orthorhombic CoAgGe<sub>2</sub> [Pmn2<sub>1</sub>] by PW91 → density of states within about 0.2 eV of the Fermi level 0.406 states/eV per atom
ZrTiSiGe [Pm] by PBEsol → density of states within about 0.2 eV of the Fermi level 0.550 states/eV per atom